Formula & Symmetry & System & Functional & Result \\
\hline
S$_2$Se$_2$Sn$_5$Te & Imm2 & +1.5% biaxial strain in the (010) plane & PBEsol & cell volume per atom 27.0 Å³ per atom \\
InAlO3 & - & sheet, on the lattice of GaAlO3 & PBEsol & calculated bandgap 0.89 eV \\